First-principles data

LiLaSb (P63/mmc)
functional: r²SCAN+rVV10
maximum atomic magnetic moment μ_max: 0.19 μB
magnetic polarization J: 0.08 T
modulus of the electron spin polarization P(EF): 5 %
energy of the lowest non-ferromagnetic order relative to the ferromagnetic state: 4 meV per magnetic atom

ilmenite-type ZnSnO3 (R-3)
functional: hybrid DFT (HSE06)
electron Fermi-surface complexity factor calculated with the HSE06 hybrid functional: 1
minimum eigenvalue of the electron effective mass tensor at the HSE06 level: 0.24 m₀
HSE06 conduction-band effective mass in the heavy-mass direction: 0.26 m₀
assured Fermi surface complexity factor for electrons from HSE06: 1
assured HSE06 electron DOS effective mass: 0.24 m₀
smallest vertical energy difference, up to 5 eV, between the electron band and the next band near the conduction band edge in HSE06: 4.15 eV

ordered LaSe₁.₇₅S₀.₂₅ (P1, no. 1)
functional: r²SCAN+rVV10
formation enthalpy: -2.1 eV atom⁻¹

Bi₂GeTe₄ (R3̄m, no. 166)
functional: r²SCAN+rVV10
theoretical density: 7.31 g cm⁻³
energy above the convex hull of competing phases: 22 meV/atom
cohesion energy: 2.93 eV atom⁻¹
measured: density = 7.512 g/cm³ (trigonal, calculated from X-ray cell)

Ti₇Sn₄ (Pm, no. 6)
functional: DFT (r2SCAN)
magnetization M: 0.2 μB per atom

Rb₂Cd₅As₄ (100) (Cmcm, no. 63), slab: large
functional: BEEF-vdW, on RPBE's structures
remark: relaxed again to a volume 9% larger than its try's
adsorption energy ΔE_O calculated with the BEEF-vdW functional: 0.64 eV

Lu₃PbC₂ (P6₃/mmc, no. 194)
functional: DFT (r2SCAN)
shear modulus G: 54 GPa
Young's modulus of elasticity: 135 GPa

RaSc2O2 (I4/mmm)
functional: r²SCAN+rVV10
incompressibility: 39 GPa